DFT results

r2SCAN+rVV10 run on α-quartz SiO2(10-10) with 7.6 vicinal silanols per nm², band of the Si-O stretch of O bonded to Hf and Si (mixed with the bend of OH bonded to Hf and Si; one mode per cell) at the reacting site after the step O-H* + HfCl4 → O-HfCl3* + HCl, 1.3 nm² cell (remark: such values missed their lab check in r2SCAN+rVV10; the product may have lower forms) finished: harmonic wavenumber = 1058 cm-1